First-principles data

formula & case & theory & remark & height of S relative to the top atomic plane of the clean surface [Å] & minimum S–Pd interatomic distance [Å] & Bader charge on S [e] \\
\hline
subsurface interstitial S under the Pd(100) surface & 1.6 S atoms/nm², most stable site up to 2.15 Å deep & rev-vdW-DF2 & a host atom moved far off its site & -0.86 & 2.13 & -0.03 \\